First-principles data

La₃HfBi₅ in #193, Ta_Hf defect, substitution level 1/4 / r2SCAN / substitution energy 1.50 eV
CoPtNi₃Al₃ in #6, neutral V_Al defect (site 1 of 3), 24-atom host supercell / r2SCAN / average outward breathing displacement of the defect's nearest neighbours -0.084 angstrom / maximum displacement of a host atom from its unrelaxed position 0.109 angstrom